DFT results

Nb2Fe2CoSi (Cmcm) by DFT-r2SCAN => ΔHf -0.4 eV per atom